Formula & Symmetry & Case & Theory & Remark & Result \\
\hline
cubic yttrium oxide & - & H–Hf defect pair (H$_{\mathrm{i}}$–Hf$_{\mathrm{Y}}$), charge -1, spin 1/2, on the Y site with 6 O at a mean 2.28 Å, about C1 symmetry, nucleus: Y with 6 O at 2.23 to 2.45 Å, with the most spin & PBEsol on HSE06 geometries & - & local spin population from Voronoi analysis 0.151 electrons \\
Ge(110):H (1 H per top Ge) & - & etch step (*Ge)(*GeH)2GeH + N2O(g) → (*GeH)2GeH-O-*Ge + N2(g) (N2O inserting O into the Ge-Ge back bond), supercell cross-section 1.36 nm² & HSE06-D3(BJ)//r2SCAN+rVV10 with a ωB97M-V cluster correction & not checked against measurements & adsorption energy E$_{ads}$ before reaction (negative = exothermic) -0.13 eV; energy of reaction for infinitely separated reactants and products -2.98 eV; relative energy of the adsorbed product state (separated reactants = 0) -3.07 eV; desorption energy of the gas-phase product 0.09 eV \\
elementary step (CH3)2NNH2* → N(CH3)2* + NH2* on Mo(110) at an Cl precoverage of 8.0 nm⁻² & - & surface cell area 1.12 nm² & optB88-vdW//rev-vdW-DF2 & the same calculation in rev-vdW-DF2 missed its lab check on clean surfaces' barriers; the barrier may be too high, as the path starts above the reactants' lowest state; the layer rearranges into a higher form than its reference, and a lower one may exist & E$_a$,app (from the gas-phase reactant) 0.32 eV; transition-state energy relative to that on the clean surface, both referenced to the gas phase 1.83 eV \\
fluorinated m-HfO$_2$($\bar{1}$11) slab with F coverage of 18.3 nm⁻² & - & one impact of a neutral 25 eV He atom, incident along the surface normal, on a trajectory passing 1.14 Å from the F atom 1.0 Å above the top and 1.30 Å from the Hf atom 0.5 Å below the top, substrate at 0 K & r2SCAN molecular dynamics & the total energy wasn't well conserved; the slab is thin for this impact; one trajectory, not a mean & kinetic energy of the remaining atoms at the end of the simulation (314 fs) 5.09 eV; potential energy change at the end of the simulation (314 fs) 7.06 eV; energy lost to the surrounding solid (modeled as damping) by the end of the simulation at 314 fs 13.52 eV \\
clean Cu(110) & - & ordered monolayer of the carboxylic acid C13H26O2 (R-COOH → RCOO* + ½ H2, R = dodecyl) & BEEF-vdW on rev-vdW-DF2 geometries & this kind of calculation missed its lab check & grafting density giving the lowest per-molecule energy (of 3.72, 4.46 and 5.58) 3.72 molecules/nm² \\
SiCl$_3$CH$_2$CHCH$_2$* → CH$_2$CHCH$_2$* + SiCl$_3$* on the Ni/Si-terminated NiSi(010) surface (b < a < c) & - & - & optB88-vdW//rev-vdW-DF2 & the same calculation in rev-vdW-DF2 missed its lab check; DFT didn't follow the whole path & forward barrier E$_a$,fwd, referenced to the adsorbed reactant 1.02 eV; E$_a$,app (from the gas-phase reactant) -1.09 eV \\
bare tetragonal SrTiO3(001), TiO2-ended & - & ordered monolayer of the amine C10H6F17N (R-NH2 → RNH2*, R = 1H,1H,2H,2H-perfluorodecyl), 2.2 molecules per nm², 2 per cell & rev-vdW-DF2 & not checked against measurements & average reaction energy per adsorbate (uncoated surface and gas as reference, negative = favourable) -1.95 eV; reaction energy per unit area relative to the uncoated surface and gas-phase molecules (negative = favorable) -4.3 eV/nm² \\
reaction PtCl2(CO)2* → PtCl2(CO)* + CO* on Si-terminated PtSi(011) (axes b < a < c) precovered with 3.8 N(CH3)2 per nm² & - & cell cross-section 1.58 nm^2 & r2SCAN+rVV10//rev-vdW-DF2 & the same calculation in rev-vdW-DF2 missed its lab check on clean surfaces' barriers; DFT didn't follow the whole path; it binds differently on the clean surface; the clean surface's value is doubtful & transition-state energy relative to that on the clean surface, both referenced to the gas phase 1.14 eV \\
amorphous In-Ga-Zn oxide (In:Ga:Zn = 3:2:1) & - & O atom (bonded to 1 In, 1 Ga and 1 Zn at 1.92 to 2.17 Å), defect-free, quenched sample 8 & LAK on r2SCAN geometries & such values missed their lab check; a learned potential made the glass & ¹⁷O C_Q 3.78 MHz \\
clean Ni(111) & - & ordered monolayer of the alkyne C8H6 (R-C≡CH → RCC* + ½ H2, R = phenyl), 3.85 molecules/nm², 2 per cell & optB88-vdW on rev-vdW-DF2 geometries & this kind of calculation missed its lab check; such changes were mostly too negative; noisy by about 0.05 eV & work function change upon coating -1.31 eV \\
regular Al–O bond near the Al$_2$O$_3$/Ge(001) interface & - & 0.9 Å into the amorphous Al2O3 from interface 1, the upper (001) face of Ge against Al2O3, total charge 0, reaction: Al-O + HF → Al-F + H-O & r2SCAN+rVV10 & one path at one site in one model; a route with other bond changes is lower; not checked against measurements & transition-state energy relative to the isolated neutral site and gas-phase HF 0.35 eV \\
gas-phase dissociative ionization e⁻ + B(CH2Ph)Cl2 → BCl2⁺ + CH2Ph + 2 e⁻ & - & - & CCSD(T)//ωB97X-D3(BJ) & not checked against measurements & thermodynamic threshold (T = 0 K) 11.32 eV \\
V_Si near the interface of SiO$_2$ on the polar faces of 4H-SiC, model 3 & - & 0.6 Å into 4H-SiC from interface 1, the Si face (0001) against SiO$_2$, site bonded to 3 C + 1 O & r²SCAN & one site in one model; the defect moves or rebonds away from this site; includes a wider rearrangement of the stack; the same calculation in HSE06 missed its lab check & defect effective U parameter centered on charge state -1 -0.26 eV \\
amorphous oxide of In and Zn in the atomic ratio 1:2 & - & O atom (neighbours Zn at 1.95 Å (which has 4 O), Zn at 1.96 Å (4 O), In at 2.09 Å (5 O), Zn at 2.14 Å (4 O)), pristine, quenched model 7, 1 eV broadening, energies calibrated against the measured ZnO peak & r2SCAN with half a core hole & such values missed their lab check; a learned potential made the glass & onset energy of the oxygen K-edge NEXAFS spectrum at the 0.25 Mb level 531.68 eV; centre of gravity of the oxygen K-edge X-ray absorption spectrum over 528–548 eV 538.69 eV; energy of the 1st of 2 peaks in the oxygen K-edge X-ray absorption spectrum 535.2 eV; O K-edge absorption peak energy (2nd of 2 peaks) 538.7 eV \\
TaF$_5$(ads) on Al$_3$Ta(110) (Al-term., 3.6 CH$_3$CH(CH$_2$)CH$_3$/nm² preadsorbed) & - & cell cross-section 1.4 nm^2 & rev-vdW-DF2 & this method missed its lab check on clean surfaces; the layer rearranges into a higher form than its reference, and a lower one may exist; an adsorbed state may be short-lived & ΔE$_{ads}$ (negative for stable adsorption) -1.17 eV; adsorption energy relative to that on the clean surface (positive = destabilized) 1.04 eV \\
wurtzite AlN & P63mc & Tc on Al's site, net spin 4 μB at charge 0 and 5 μB at charge -1, in a metastable form at charge 0 & HISS & such values missed their lab check & vertical emission energy for radiative electron capture at charge state 0 1.74 eV; vertical optical transition energy for electron ionization at q = -1 3.72 eV; photon energy of vertical emission on hole capture at charge -1, if radiative 2.90 eV; vertical absorption energy for exciting a valence band electron to the defect at charge 0 4.87 eV \\
cubic gallium arsenide & - & vacancy–Si defect pair (V$_{\mathrm{As}}$–Si$_{\mathrm{As}}$), charge +1, spin 1/2, about Cs symmetry, nucleus: As with 4 Ga at 2.45 to 2.48 Å, 2.46 Å from the atom with the most spin, mean of 2 alike & DD-PBE0 on HSE06 geometries & this charge is never the stable one & arsenic-75 quadrupolar coupling constant C$_Q$ 28.6 MHz; local spin population from Voronoi analysis 0.039 electrons \\
amorphous phase of In-Ga-Zn-O with 3:1:2 cation stoichiometry & - & 18 O atoms (those within 4 Å of the defect) at an O vacancy holding two H (charge 0; as two H on metals; the missing O was bonded to 1 In and 2 Zn; nearest metals Zn at 2.0 Å, In at 2.0 Å, Zn at 2.3 Å, In at 3.2 Å and Ga at 3.5 Å) & r²SCAN & not checked against measurements; a learned potential made the glass & average initial-state O 1s BE shift vs. the same atoms in the defect-free cell 0.01 eV \\
ruthenium aluminide (RuAl) & Pm$\bar{3}$m & vacancy-mediated migration of Bi, substitutional on the Al site, paired with V_Al & r²SCAN & a structure wasn't relaxed in its final electronic state & Q$_B$(Bi, TS) from Bader charge analysis 0.36 e; μ(Bi) at the transition state 0 μB; relaxation volume at the saddle point 11.5 Å^3; minimum Bi-Ru distance at the transition state 2.63 Å; minimum Bi-Al distance at the transition state 3.05 Å \\
zeta-niobium pentoxide & - & Ni interstitial & DD-RSH-CAM & a lower state may be missing; this method missed its lab check on levels & emission FWHM at 300 K for electron capture in charge state +3 0.68 eV \\
tantalum nitride (TaN) & P$\bar{6}$2m & Sn interstitial & PBEsol on r2SCAN geometries & not checked against measurements; may not be converged with the cell's size; it pushes an atom of N off its site & solution energy of Sn relative to bulk Sn 11.24 eV \\
layer of atomic O on the Mo/Si-terminated tetragonal MoSi2(110) surface & - & O areal density 5.6 atoms nm⁻² & BEEF-vdW on rescaled rev-vdW-DF2 geometries & the same calculation in rev-vdW-DF2 missed its lab check on pure metals & layer adsorption energy per O atom, referenced to H$_2$O(g) minus H$_2$(g), exothermic negative -0.78 eV \\
the gas-phase protolysis RuOF4 + HN(CH3)2 → RuO(N(CH3)2)F3 + HF & - & - & transition-state theory with Eckart tunneling on PBE0-D3(BJ)//ωB97X-D3(BJ) & the same calculation in ωB97M-V missed its lab check on rates; overstated, as the saddle lies below the reactants & log10 of the high-pressure-limit rate constant (cm³ molecule⁻¹ s⁻¹) at 100 °C -9.4; log10 of the high-pressure-limit rate constant (cm³ molecule⁻¹ s⁻¹) at 200 °C -9.4; log10 of the high-pressure-limit rate constant (cm³ molecule⁻¹ s⁻¹) at 300 °C -9.7; log10 of the high-pressure-limit rate constant (cm³ molecule⁻¹ s⁻¹) at 400 °C -10.2 \\
amorphous phase of In-Ga-Zn-O with 1:1:4 cation stoichiometry & - & Zn atom (neighbours O at 1.87, 1.92 and 2.00 Å; nearest metal Ga at 2.64 Å; 4.89 Å from the defect) at an O vacancy holding one H (charge 0; as H on metal; the missing O was bonded to 2 Ga and 2 Zn; nearest metals Ga at 1.8 Å, Zn at 1.8 Å, Zn at 2.5 Å, Ga at 2.6 Å and Zn at 3.3 Å) & r²SCAN & not checked against measurements; a learned potential made the glass; it may ionize in a larger cell; the isotropic part lacks core polarization; this form is never the stable one in HSE06 & ⁶⁷Zn isotropic hyperfine parameter A$_{iso}$ 102 MHz; smallest-magnitude principal value of the ⁶⁷Zn hyperfine tensor 92.0 MHz; principal value of A(⁶⁷Zn) with the second-largest magnitude 93.0 MHz; largest-magnitude principal value of the ⁶⁷Zn hyperfine tensor 120 MHz \\
clean ZrN(100) surface & - & etch step *Zr + *NH2 + HF(g) → *Zr-F + NH3(g) (HF turning NH2 into NH3; once the site has reacted with 2 HF), 1.36 nm^2 surface supercell & r2SCAN+rVV10 & not checked against measurements; other bonds change too & lowest reaction energy found among the sites, separated reactants to separated products -0.64 eV \\
hydroxylated m-ZrO$_2$(001) at a bridging OH coverage of 7.5 nm⁻² & - & Cl atom (bonded to Zr of the surface; accepting an H bond from O) of reacted SiMe3Cl (split into C3H9Si (on O) and Cl (on Zr)), adsorbed at an areal density of 0.93/nm² & r2SCAN+rVV10 & other products may be lower & Cl(adsorbate)-Zr(surface) bond distance 2.58 Å; acceptor···H separation in the H bond accepted from O–H 2.46 Å; Δz above the uppermost heavy atom of the adsorbate-free surface 1.2 Å \\
hydrogenated amorphous silicon carbonitride (SiCN:H) with 21% H (modelled as Si46N32C26H28) & - & reaction Si-N + H2 → Si-H + H-N of one molecule with one Si-N bond, at one 1.94 Å bond picked for a low transition state, with the attacked Si bonded to 2 N and 2 C, and the leaving N to 3 Si at angles of 103° and 144° to the bond, at the transition state & r2SCAN+rVV10 & the glass is a bond-switching model & imaginary frequency (rest of the glass fixed) 762 1/cm; distance between the attacked Si and the leaving N 2.43 Å; d(Si–H) between the attacked atom and the attacking atom from the molecule 1.76 Å; interatomic distance between the reacting molecule's attacking H and the migrating H 0.86 Å; N(leaving)–H(transferred) distance 1.57 Å \\
the reaction H2* + F* → HF* + H* on Rh(111) precovered with 11.9 F per nm² & - & 1.01 nm² cell & harmonic transition-state theory on r2SCAN+rVV10//rev-vdW-DF2 & the same calculation in rev-vdW-DF2 missed its lab check on clean surfaces' barriers; an adsorbed state may be short-lived; the slab's lower magnetic state isn't used & log10(k$_{rev}$/s⁻¹) at 300 °C, per site at unit coverages -2.9 \\
bare α-Al2O3(1-102) & - & N atom (bonded to 2 H and C, and to Al of the surface; donating an H bond to O) of intact adsorbed aniline, coverage 0.82 per nm² & r2SCAN on r2SCAN+rVV10 geometries & - & ground-state Bader charge of N -1.38 e; Bader charge of N with the core hole (hole charge included) -1.32 e; adsorbate's uptake of Bader electrons in response to core ionisation (overstates the charge transfer) 0.15 \\
transition state for the gas-phase ligand-exchange reaction Rh(CH$_2$CHCH$_2$)$_3$ + TiCl$_4$ → Rh(CH$_2$CHCH$_2$)$_2$Cl + Ti(CH$_2$CHCH$_2$)Cl$_3$ & - & 2-step reaction in the singlet state, step 2 & ωB97X-D3(BJ) & - & length of the Rh–C bond that is cleaved in the reaction 2.28 Å; MBO(Rh–C) for the bond broken during the reaction 0.83; length of the Ti–Cl bond that is cleaved in the reaction 3.71 Å; MBO(Ti–Cl) for the bond broken during the reaction 0.07; Rh-Cl bond distance (bond that forms during the reaction) 2.43 Å; Rh-Cl MBO (bond formed on reaction) 0.69 \\
gold interstitial in amorphous WN & - & inserted into the largest voids, then relaxed, average over sites & r²SCAN & this method missed its lab check; a learned potential made the glass; some hops end in hardly any well; single hops understate the barrier to diffusion & single-hop diffusion barrier, easiest hop 1.70 eV \\
the reaction SiH3N(CH3)2* → N(CH3)2* + SiH3* on Si-terminated NiSi2(111) precovered with 8.7 Cl per nm² & - & 1.15 nm² cell & optB88-vdW//rev-vdW-DF2 & the same calculation in rev-vdW-DF2 missed its lab check on clean surfaces' barriers; the surface itself rearranges; it binds differently on the clean surface; the clean surface's value is doubtful & transition-state energy relative to that on the clean surface, both referenced to the gas phase 3.08 eV \\